Computed values

FeCuO3 in R-3, (0001) surface, 9.1 Å film by r²SCAN (remark: not the ground state) → specific surface energy 0.58 J m-2
Ce<sub>4</sub>N<sub>2</sub>Se<sub>3</sub> in C2/c, (110) surface plane, film 7.8 angstroms in thickness by SevenNet-0 (machine-learned potential) → specific surface energy 0.75 J m-2
Sc<sub>4</sub>Pd<sub>2</sub>AgIn in R-3m, (10-10) surface plane, film 6.8 angstroms in thickness by r²SCAN+rVV10 (remark: doubtful: it includes the strain energy of another functional's geometry) → specific surface energy 1.52 J m-2
Ti<sub>2</sub>MnFe in Fm-3m, (110) surface plane, film 4.1 angstroms in thickness by rev-vdW-DF2+SOC (remark: doubtful: it includes the strain energy of another functional's geometry) → specific surface energy 2.68 J m-2
TiNb2Mo3 in Amm2, (010) surface, 9.1 Å film by HSE (remark: doubtful: it includes the strain energy of another functional's geometry) → specific surface energy 2.61 J m-2
NiAgCu<sub>2</sub>In<sub>2</sub> in P3m1, (11-20) surface plane, film 4.4 angstroms in thickness by optPBE-vdW (remark: doubtful: it includes the strain energy of another functional's geometry) → specific surface energy 0.79 J m-2
BaPdAg2In4 in R-3m, (10-10) surface, 6.7 Å film by HSEsol (remark: doubtful: it includes the strain energy of another functional's geometry) → specific surface energy 0.85 J m-2
BaMgCu in P4/nmm, (100) surface plane, film 10.8 angstroms in thickness by PET-MAD-S 1.6 (machine-learned potential) → specific surface energy 0.65 J m-2